Task: estimate the harmonic transition-state theory on RPBE//rev-vdW-DF2 result for the elementary step SiCl$_3$CH$_3$* + * → SiCl$_2$CH$_3$* + Cl* on C54-TiSi$_2$(111) with Si termination (remark: the reactant is unbound in this method, so this means little).
Answer: log10 of the forward rate constant in s⁻¹ (200 °C) 1.2, log10 of the forward rate constant in s⁻¹ (300 °C) 3.2 and log10 of the forward rate constant in s⁻¹ (400 °C) 4.5

Task: estimate the RPBE//rev-vdW-DF2 result for the dissociation of adsorbed BH$_2$N(CH$_3$)$_2$ into adsorbed BHN(CH$_3$)$_2$ and H on Mo(321) (remark: not checked against measurements).
Answer: reaction energy (each species adsorbed separately) -0.32 eV

Q: What does r²SCAN+rVV10//rev-vdW-DF2 give for the reaction Co(acac)* + O* → Co* + CH3C(O)2CHC(CH3)O* on Co(0001) (acac: acetylacetonate) (remark: this method puts whole depositions too far uphill)?
A: The reaction energy (each species adsorbed separately) is 0.31 eV.

Q: What does r2SCAN give for an In atom (with a share of the trapped electrons; neighbours O at 2.26, 2.41, 2.52 and 2.54 Å; nearest metal In at 3.18 Å; 2.66 Å from the defect) at interstitial H (charge -1; as a hydroxyl; nearest metals Zn at 2.6 Å, In at 2.7 Å, In at 2.7 Å, In at 2.7 Å and In at 2.9 Å) in a-InGaZnO$_4$ (cooling rate 270 K/ps) (remark: not checked against measurements; a learned potential made the glass; it may ionize in a larger cell; metals trap two of the electrons, and in HSE06 such forms are almost never as stable as charge +1; without the cell's charged background, about 0.2 eV higher per unit of positive charge; with the core hole its sign may differ)?
A: The initial-state In 1s binding-energy shift (relative to its element's mean in the defect-free film) is -0.05 eV and the initial-state In 1s binding-energy shift (relative to the same atom without the defect) is -0.07 eV.

Q: What does r²SCAN+rVV10 with PBEsol's Born charges and ε∞ give for TiO$_2$ in the rutile structure with La on 2 of the Ti sites and 1 O site left vacant in 8 formula units (lowest arrangement found, (001) film at +2% biaxial strain, space group P1, the ideal rutile cell's axes a ≤ b, single domain at 0 K and fixed strain) (remark: this method missed its lab check; the rutile cell is partly reconstructed; r2SCAN+rVV10 missed a lab check of how strain shifts anatase's soft mode; undoped rutile TiO2 comes out much too soft)?
A: The polarization induced by 1 MV/cm (normal to the film, in the softer sense) is 2.59 μC/cm² and the energy density stored at 1 MV/cm (normal to the film, in the softer sense) is 1.31 J/cm³.

Q: What does PBE0-D3(BJ) on r²SCAN+rVV10 geometries give for the reaction Si-O + CH3OH → Si-OCH3 + H-O of one molecule with one Si-O bond in organosilicate glass (SiCOH) with CH3/Si = 2/3 (Si$_{27}$C$_{18}$O$_{45}$H$_{54}$ model) (at one 1.63 Å bond picked for a low transition state and for a low product, with the attacked Si bonded to 4 O, and the leaving O to 2 Si at an angle of 126° to the bond) (remark: barely checked against measurements; the glass is a bond-switching model; probably about 0.2 eV too low, to judge by coupled cluster on molecules)?
A: The transition-state energy (relative to the free gas and the empty glass) is 0.80 eV and the activation barrier (from the molecule's lowest state beside the bond) is 1.30 eV.

Q: What does RPBE//rev-vdW-DF2 give for Al(Me-amd) adsorbed on Ru(0001) (Me-amd: N,N'-dimethylacetamidinate) (remark: the same calculation in rev-vdW-DF2 missed its lab check)?
A: The formation energy (against Al(s), CH4(g), NH3(g) and H2(g)) is 4.34 eV.

Q: What does PBEsol give for the band of the symmetric Si-Cl stretch of Cl bonded to Si (one mode per cell) at the reacting site after the step SiH2Cl2(g) → SiHCl2* + H* (at the two atoms of one dimer (bare Ge and bare Ge)) on bare Si(001)-2×1 (2.4 nm² cell) (remark: not checked against measurements; the product may have lower forms)?
A: The infrared intensity (per cell, field normal to the surface) is 40 km/mol.

Task: estimate the r2SCAN result for Zr$_5$Pd$_9$P$_7$ (zirconium palladium phosphide) in #38 (r2SCAN structure, axes a < c < b).
Answer: ballistic conductance per area (across the (111) plane) 0.149 ×10¹⁵ S/m²

Q: What does r²SCAN+rVV10 give for initially bare Cu(111), after adsorbing 9.1 I per nm² (0.66 nm² cell) (remark: a rebuilt layer, which a real surface needn't reach)?
A: The mean Bader charge (added I bonded to 3 Cu) is -0.21 e and the mean I-Cu bond length (added I bonded to 3 Cu) is 2.623 Å.

Q: What does r2SCAN give for η2-CuAl in C2/m (remark: not checked against measurements)?
A: The ballistic conductance per area (across the (001) plane) is 0.620 ×10¹⁵ S/m², the ballistic conductance per area (across the (100) plane) is 0.552 ×10¹⁵ S/m², the ballistic conductance per area (across the (010) plane) is 0.629 ×10¹⁵ S/m², the ballistic conductance per area (across the (110) plane) is 0.628 ×10¹⁵ S/m², the ballistic conductance per area (across the (101) plane) is 0.584 ×10¹⁵ S/m² and the ballistic conductance per area (across the (011) plane) is 0.660 ×10¹⁵ S/m².

Task: estimate the rev-vdW-DF2//r²SCAN+rVV10 result for the reaction HfCp2Cl2 → HfC10H8Cl* + H* + H* + Cl* (in which further bonds part too; HfCp2Cl2 = dichlorobis(cyclopentadienyl)hafnium) on W (110), bare (1.13 nm² cell) (remark: r2SCAN+rVV10 missed its lab check on barriers; other bonds change too; the adsorbed molecule has a nearly broken bond; the saddle covers only part of the step; the saddle may be that of another motion).
Answer: activation barrier (from the adsorbed state) 0.02 eV

Q: What does r2SCAN give for an O atom (bonded to 2 In and 1 Ga; 3.67 Å from the defect) at interstitial H (charge +1; as a hydroxyl; nearest metals Ga at 2.5 Å, In at 2.7 Å, Ga at 2.9 Å, Ga at 3.2 Å and In at 3.2 Å) in amorphous In-Ga oxide (In:Ga = 3:1) (remark: not checked against measurements; a learned potential made the glass; without the cell's charged background, about 0.2 eV higher per unit of positive charge; with the core hole its sign may differ)?
A: The initial-state O 1s binding-energy shift (relative to its element's mean in the defect-free film) is 0.50 eV and the initial-state O 1s binding-energy shift (relative to the same atom without the defect) is 0.02 eV.

Task: estimate the rev-vdW-DF2 result for cyclo-CCCHCHCHCH adsorbed on Ir(211).
Answer: shortest bond from adsorbate C to surface Ir 2.03 Å and longest C-C bond length within the adsorbate 1.44 Å

Q: What does PBE0-D3(BJ) give for the gas-phase reaction LaCp2(OtBu) → LaCp2 + OtBu (remark: not checked against measurements)?
A: The bond dissociation enthalpy at 298 K is 457.4 kJ/mol and the reaction entropy at 298 K and 1 bar is 144 J/(mol K).

Q: What does r²SCAN + Boltzmann transport with a constant mean free path give for intermetallic K$_2$SrIn$_7$ in #63 (r2SCAN structure, axes a < b < c) (remark: this method missed its lab check)?
A: The ordinary weak-field Hall coefficient at 295 K (negative if electron-like) (field along a) is -6.89 ×10⁻¹⁰ m³/C, the ordinary weak-field Hall coefficient at 295 K (negative if electron-like) (field along b) is 12.9 ×10⁻¹⁰ m³/C, the ordinary weak-field Hall coefficient at 295 K (negative if electron-like) (field along c) is 12.4 ×10⁻¹⁰ m³/C and the ordinary weak-field Hall coefficient at 295 K (negative if electron-like) (averaged over directions) is 6.14 ×10⁻¹⁰ m³/C.

Q: What does r²SCAN+rVV10 give for BuPO3H2 adsorbed on 4H-SiC(0001), with one OH on each top Si atom (coverage 0.56 per nm², intact) (remark: an idealized termination)?
A: The shortest hydrogen bond (O-H···O, from the surface's H to the acceptor) is 1.64 Å, the largest change in P-O bond length on adsorption is -0.030 Å and the largest change in O-H bond length on adsorption is 0.027 Å.

Q: What does r²SCAN-D4//ωB97X-D3(BJ) give for the gas-phase dissociative electron attachment e⁻ + Mo(CO)4(PMe3) → Mo(CO)3(PMe3)⁻ + CO (remark: not checked against measurements)?
A: The thermochemical threshold energy at 0 K is 0.67 eV.

Task: estimate the vdW-DF2 result for clean RuAl(110) with adsorbed SiH$_3$ (coverage 1.00 per nm², intact) (remark: the same calculation in r2SCAN+rVV10 missed its lab check; partly dissociated, with a bond stretched by over 18%; at best metastable, as a reacted form is lower in r2SCAN+rVV10).
Answer: adsorption energy (negative if bound) -2.01 eV

Q: What does PBEsol on r²SCAN+rVV10 geometries give for the F_O defect at the (11$\bar{2}$0) 180° domain wall in R3c LiNbO$_3$ (the Y wall, charge +1, defect at (0.25, 0.625, 0.875) of the non-polar parent's rhombohedral cell, one defect per 82 Å² of wall) (remark: not checked against measurements; uncorrected for its images' field, which can attract the wall)?
A: The binding energy to the wall (positive if they attract) is -0.021 eV and the size of its energy difference between the two domains is 0.016 eV.

Q: What does TASK give for interstitial hydrogen near the interface between Si$_3$N$_4$ and Si(001) (8.5 Å into the Si from interface 1, bonded to 2 Si at charge +1, bonded to 1 Si at charge -1) (remark: one site in one model; a metastable level in HSE06; the same calculation in HSE06 missed its lab check)?
A: The transition level above valence band of Si (+1/0) is 0.73 eV and the transition level above valence band of Si (0/-1) is 0.63 eV.

Task: estimate the scalar-relativistic Hartree-Fock result for a free pair of neutral rubidium and barium atoms (lowest electronic state found, spin-unrestricted) (remark: unlike r2SCAN's).
Answer: net number of unpaired spins (0.5 Å apart) 3, net number of unpaired spins (0.6 Å apart) 3, net number of unpaired spins (1.2 Å apart) 5 and net number of unpaired spins (1.3 Å apart) 3

Task: estimate the PBEsol result for wurtzite AlN with Sc on 33.3% of the cation sites ((0001) film at -3% biaxial strain, one quasi-random Al32Sc16N48 cell) (remark: not checked against measurements).
Answer: lattice constant a 3.170 Å and lattice constant c 5.162 Å

Q: What does r2SCAN give for the Σ99 (771)[1$\bar{1}$0] STGB in FCC silver (remark: not checked against measurements; a lower structure may exist; may depend on the cell's size)?
A: The work of separation to the crystal's plain, relaxed faces is 1.79 J/m².

Task: estimate the HSE06 on r²SCAN geometries result for an O atom (bonded to 1 In, 1 Ga and 2 Zn at 1.88 to 2.21 Å) in amorphous In-Ga-Zn-O (In:Ga:Zn = 1:3:2) (defect-free, quenched sample 7) (remark: such values missed their lab check; a learned potential made the glass).
Answer: quadrupole coupling C_Q of ¹⁷O -2.35 MHz

Q: What does B2GP-PLYP-D3(BJ)//ωB97X-D3(BJ) give for the gas-phase dissociation RhCp(C2H4) → RhCp + C2H4 (remark: not checked against measurements)?
A: The bond dissociation energy at 0 K is 2.13 eV.

Task: estimate the rev-vdW-DF2//r²SCAN+rVV10 result for the etch step (*Ge)(*GeH)2GeH + H2O(g) + H2O(g) → (*GeH)2GeH(OH) + *GeH + H2O(g) (H2O breaking the Ge-Ge back bond, with a second H2O as the proton's relay) on Ge(110) surface with each topmost Ge atom bonded to one H atom (1.36 nm² cell) (remark: r2SCAN+rVV10 missed its lab check on barriers).
Answer: activation barrier (from the adsorbed state) 1.58 eV, transition-state energy (relative to the separated reactants) 1.09 eV and reverse barrier (from the adsorbed products) 0.62 eV

Task: estimate the rev-vdW-DF2 result for Pt(111) with an adlayer of Al atoms (1.29 nm² cell) (remark: not checked against measurements).
Answer: mean formation energy per adsorbate (14.8 per nm², against Al(s)) -1.07 eV and mean formation energy per adsorbate (15.5 per nm², against Al(s)) -0.94 eV

Q: What does PBEsol on HSE06 geometries give for a substitutional germanium impurity at the aluminum site ($\mathrm{Ge_{Al}}$) in corundum (aluminum(III) oxide) (charge 0, spin 1/2, about C3 symmetry, nucleus: Al with 6 O at 1.85 to 1.97 Å, 3.59 Å from the atom with the most spin, mean of 3 alike) (remark: this charge is never the stable one; the isotropic part lacks core polarization)?
A: The isotropic ²⁷Al hyperfine coupling a is 7.41 MHz and the axial ²⁷Al hyperfine coupling b (A∥ = a + 2b) is 0.57 MHz.

Q: What does harmonic transition-state theory on RPBE//rev-vdW-DF2 give for the reaction Ti(NH3)Cl2* → Ti(NH3)Cl* + Cl* on N/Ti-terminated TiN(100)?
A: The log10 of the forward rate constant in s⁻¹ (200 °C) is 2.5, the log10 of the forward rate constant in s⁻¹ (300 °C) is 4.5 and the log10 of the forward rate constant in s⁻¹ (400 °C) is 5.9.

Q: What does PBEsol with spin–orbit coupling + Landauer transport give for the (11-21) twin boundary in WC-type WC (remark: the same calculation in r2SCAN missed its lab check on pure metals' clean boundaries)?
A: The specific resistance is 5.20 fΩ m², the mean electron reflection probability is 59.1 % and the Landauer conductance per area is 0.1136 ×10¹⁵ S/m².

Task: estimate the harmonic transition-state theory on rev-vdW-DF2 result for the reaction Ta((CH3)3CN)(N(CH3)2)2(NH2)* + H* → Ta((CH3)3CN)(N(CH3)2)(NH2)* + HN(CH3)2* on N-terminated ε-TaN(10-11) (remark: this method missed its lab check on barriers).
Answer: log10 of the backward rate constant in s⁻¹ (300 °C, per site at unit coverages) -4.6